Computed values

MgZnO2 in P4/mmm by LDA (VWN) (remark: doubtful: it includes the strain energy of another functional's geometry) → MgO–ZnO mixing energy (Fm-3m endmembers as reference) -8.660 meV/atom